DFT results

Crystal  Symmetry  Functional  Calculated lowest direct energy gap at the G0W0 level including spin–orbit interaction [eV]  Calculated offset of the smallest direct gap above the band gap in G0W0 with SOC [eV]
InHF2  #62  G0W0 from r2SCAN (with r2SCAN's spin-orbit coupling added)  4.70  0.00